Calculated properties

Formula & System & Method & Remark & Result \\
\hline
the reaction MoF2* → MoF* + F* on Mo(110) precovered with 3.6 F per nm² & 1.12 nm² cell & optB88-vdW//rev-vdW-DF2 & this method puts whole depositions too far uphill & reaction energy (each species adsorbed separately) 0.24 eV \\
scission of CH3F* into CH3* and F* on γ-TiAl(110) terminated by Al & - & RPBE//rev-vdW-DF2 & not checked against measurements & reaction energy (each species adsorbed separately) -1.62 eV \\
4H-SiC(000-1), otherwise H-terminated & reaction PH2* → PH* + H* (decomposition of an adsorbed fragment; the group's H moves to a surface C atom that is two bonds from its site) at two neighbouring top atoms (C-PH2 and bare C), 0.98 nm² slab cell & HSE06-D3(BJ)//r2SCAN+rVV10 with a ωB97M-V cluster correction & not checked against measurements & reaction energy -1.00 eV \\
amorphous SiO2 with 4.1 OH per 100 Å² of surface & reaction [C4H9O3P]H* + Hf(OtBu)4 → [C4H9O3P]Hf(OtBu)3* + tBuOH (Hf(OtBu)4 = tetrakis(tert-butoxo)hafnium) at a full inhibitor layer of butylphosphonic acid (bound by BuPO3H2 + OH* → PC4H10O3* + H2O; 3.4 per nm²), lateral cell area: 1.45 nm² & HSE06-D3(BJ)//r2SCAN+rVV10 & not checked against measurements; a chelated product may be lower; one patch of a glass that a learned potential made; the slab has a lower form & reaction energy (from the separated reactants to the adsorbed products) -0.45 eV; reaction energy (from the separated reactants to the separated products) -0.96 eV \\
amorphous MoO3 with 4.1 OH per nm² (a model of molybdenum's native oxide) & reaction O-H* + MoCl5 → O-MoCl4* + HCl at a full inhibitor layer of butanethiol (bound by BuSH + OH* → C4H9S* + H2O; 4.1 per nm²), less one molecule per cell,, 1.46 nm² cell & optB88-vdW//r2SCAN+rVV10 & not checked against measurements; one patch of a glass that a learned potential made & reaction energy (from the separated reactants to the separated products) -0.31 eV \\
clean Ru(0001) surface & reaction Ru(dmbd)(CO)3 → Ru(dmbd)(CO)2* + CO* (Ru(dmbd)(CO)3 = tricarbonyl(2,3-dimethylbutadiene)ruthenium) at a full inhibitor layer of trimethoxy(propyl)silane (bound by Si(nPr)(OMe)3 → SiC6H15O3* + ½ H2; 1.9 per nm²), less one molecule per cell,, lateral cell area: 1.57 nm² & rev-vdW-DF2//r2SCAN+rVV10 & not checked against measurements & reaction energy (from the separated reactants to the adsorbed products) -3.44 eV \\
clean W(110) surface & reaction [C5H13O2Si]* + Mo(CO)6 → [C5H13O2Si]Mo(CO)5* + CO at a full inhibitor layer of trimethoxy(propyl)silane (bound by Si(nPr)(OMe)3 → SiC5H13O2* + CH2O* + ½ H2; 2.0 per nm²), lateral cell area: 1.48 nm² & rev-vdW-DF2//r2SCAN+rVV10 & not checked against measurements; the separated products may be too high & reaction energy (from the separated reactants to the separated products) 1.32 eV \\
O3(a) → O2(a) + O(a) on the Ir(211) facet & - & rev-vdW-DF2 & not checked against measurements; a stray imaginary mode, so a lower structure may lie near & reaction energy (each species adsorbed separately) -2.93 eV \\
CH3CH* → CH3* + CH* on Cu(111) & - & optB88-vdW//rev-vdW-DF2 & not checked against measurements & reaction energy (each species adsorbed separately) 0.83 eV \\
reaction Al(CH3CH(CH2)CH3)(CH2CHCH2)* → Al(CH3CH(CH2)CH3)* + CH2CHCH2* on Al/Ni-terminated NiAl(110) & - & rev-vdW-DF2 & this method puts whole depositions too far uphill & reaction energy (each species adsorbed separately) 0.07 eV \\
BHOC(CH3)(CHC(CH3)(O))* → BOC(CH3)(CHC(CH3)(O))* + H* on Co(0001) & - & rev-vdW-DF2 & not checked against measurements & reaction energy (each species adsorbed separately) 0.05 eV \\
hydrogenated amorphous silicon carbonitride (a-SiCN:H, 39 at.% H, Si36N22C28H54 cell) & reaction Si-CH3 + HF → Si-F + CH4 of one molecule with one Si-CH3 bond, for one 1.87 Å Si–C bond selected for low transition-state energy, attacked Si coordinated by 2 N and 2 C, leaving C by 3 H and 1 Si, at 110°, 111° and 113° to the breaking bond & r2SCAN+rVV10 & this method missed its lab check on reaction energies; the glass is a bond-switching model & reaction energy (from the free gas and the empty glass, with the by-product removed to the gas, negative if favourable) -1.64 eV \\
CH3CH2CH2* → CH3CH2CH* + H* on the Al-terminated Al3Ta(110) surface & - & r2SCAN+rVV10//rev-vdW-DF2 & not checked against measurements & reaction energy (each species adsorbed separately) 0.64 eV \\
the reaction CH2NH* → CH2* + NH* on Al/Co-terminated CoAl(110) & - & RPBE//rev-vdW-DF2 & not checked against measurements & reaction energy (each species adsorbed separately) -0.06 eV \\
CHCNH2(a) → CCNH2(a) + H(a) on NiSi(111)-Ni/Si & - & r2SCAN+rVV10//rev-vdW-DF2 & not checked against measurements & reaction energy (each species adsorbed separately) 0.23 eV \\
reaction NH3* + I* → NH2* + HI* on the Rh(111) surface & - & r2SCAN+rVV10//rev-vdW-DF2 & not checked against measurements; the slab's lower magnetic state isn't used & reaction energy (each species adsorbed separately) 2.32 eV \\